Compound & Space group & Functional & Remark & Mixing energy relative to Hf₂NbGe₂ and Hf₂VGe₂ in the P4/mbm structure [meV per atom] \\
\hline
Hf4NbVGe4 & P4/m & LDA & doubtful: it includes the strain energy of another functional's geometry & 4.674 \\